r²SCAN+rVV10 predicts that Ta₂Hf₂C₃Se₂ [P3̄m1, No. 164] has a formation energy from the elements of -1.0 eV atom⁻¹.
DFT-PBEsol predicts that ZnNiMg₂Ge₂ [P4̄m2, No. 115] has a formation energy from the elements of -0.3 eV atom⁻¹.
DFT-r2SCAN gives Lu4SiAsSe2 [P2/m] a formation energy from the elements of -1.6 eV atom⁻¹.
r²SCAN+rVV10 predicts that Al₂SrO₄ [C2, No. 5] has a formation energy from the elements of -3.4 eV atom⁻¹. When Al2SrO4 (P21) is measured, the formation enthalpy is -3.4654 eV/atom (298 K).
DFT-r2SCAN predicts that Zr₂Y₂O₇ [Ama2, No. 40] has a formation energy from the elements of -3.8 eV atom⁻¹. As measured, Zr2Y2O7 (Fm-3m) has a formation enthalpy of -985.18 kcal/mol (298 K).
r²SCAN+U predicts that CrMgP₂O₇ [C2, No. 5] has a formation energy from the elements of -2.6 eV atom⁻¹.
DFT-r2SCAN gives Y₂CTe [Fd3̄m, No. 227] a formation energy from the elements of -1.0 eV atom⁻¹.
DFT-r2SCAN gives Bi₂AlRh₃ [P6̄2m, No. 189] a formation energy from the elements of -0.2 eV atom⁻¹.